HSE06 gives O substituting for N next to a N monovacancy in zinc blende BN (charge +1, spin 1/2, about Cs symmetry, nucleus: B with 4 N at 1.54 to 1.57 Å, 2.3 Å from the atom with the most spin, mean of 2 alike) (remark: this charge is never the stable one) a ¹¹B quadrupolar coupling constant CQ of 0.21 MHz, an EFG asymmetry parameter η of 0.73, an integrated spin magnetization in the atom's Voronoi volume of 0.011 electrons, a s-orbital spin population in the atom's PAW sphere of 0.003 electrons and a p-orbital spin population in the atom's PAW sphere of 0.002 electrons.